Crystal; System; Method; Remark; Result
a-SiO2 (4.1 OH/nm²); "reaction O-H* + MoO2Cl2 → O-MoO2Cl* + HCl at a full inhibitor layer of methanesulfonic acid (bound by MeSO3H + OH* → CH3SO3* + H2O; 3.4 per nm²), surface cell area 1.45 nm²"; rev-vdW-DF2//r²SCAN+rVV10; "not checked against measurements; one patch of a glass that a learned potential made; the slab has a lower form"; "TS energy relative to separated reactants 1.58 eV; activation barrier from the adsorbed state 2.03 eV; energy change of reaction from isolated reactants to adsorbed products 0.43 eV; reaction energy from the separated reactants to the separated products 0.76 eV"
bare Ru(0001); "reaction [C4H9S]* + Ru(EtCp)(dmpd) → dmpd* + [C4H9S]Ru(EtCp) (Ru(EtCp)(dmpd) = (2,4-dimethylpentadienyl)(ethylcyclopentadienyl)ruthenium) at a full inhibitor layer of butanethiol (bound by BuSH → C4H9S* + ½ H2; 5.7 per nm²), less one molecule per cell,, 1.57 nm² cell"; r²SCAN+rVV10; "not checked against measurements; a higher saddle may lie on the way; from a constrained structure, not a true saddle"; "TS energy relative to separated reactants 2.52 eV; activation barrier from the adsorbed state 3.15 eV"
bare W(110); "reaction MoO2(acac)2 → C10H13MoO6* + H* (by C-H scission; MoO2(acac)2 = bis(acetylacetonato)dioxomolybdenum) at a full inhibitor layer of aniline (bound by aniline → C6H6N* + ½ H2; 2.0 per nm²), less one molecule per cell,, 1.48 nm² cell"; optB88-vdW//r²SCAN+rVV10; not checked against measurements; "TS energy relative to separated reactants -4.98 eV; activation barrier from the adsorbed state 0.30 eV; change in transition-state energy due to the inhibitor (inhibited − uninhibited, most favorable site on each) 0.20 eV; energy change of reaction from isolated reactants to adsorbed products -5.95 eV"
amorphous Al2O3 network; reaction Al-O + H2S → Al-SH + H-O of one molecule with one Al-O bond, mean value for 2 representative bonds; PBE0-D3(BJ) on r²SCAN+rVV10 geometries; "barely checked against measurements; a learned potential made the glass; probably about 0.2 eV too low, to judge by coupled cluster on molecules; the search is unsure in glasses with a metal; many such bonds gave no path; the molecule may have easier ways to react; at some sites the attacked bond doesn't fully break; at some sites it includes a lasting rearrangement of the glass"; transition-state energy relative to the gas-phase molecule and pristine glass 3.94 eV
amorphous Si3N4 with 4.3 NH2 and 4.3 NH per nm²; "reaction Ru(PhEt)(Et-chd) → Ru(PhEt)* + Et-chd (Ru(PhEt)(Et-chd) = (1-ethyl-1,4-cyclohexadiene)(ethylbenzene)ruthenium) at a full inhibitor layer of acetylacetone (enol) (bound by Hacac + NH2* → C5H7O2* + NH3; 3.4 per nm²), less one molecule per cell,, 1.16 nm² cell"; HSE06-D3(BJ)//r²SCAN+rVV10; "not checked against measurements; from a constrained structure, not a true saddle; its edge-sharing tetrahedra may be unusually reactive; one patch of a glass that a learned potential made; the slab has a lower form"; "TS energy relative to separated reactants 0.20 eV; activation barrier from the adsorbed state 1.04 eV; change in transition-state energy due to the inhibitor (inhibited − uninhibited, most favorable site on each) -0.62 eV"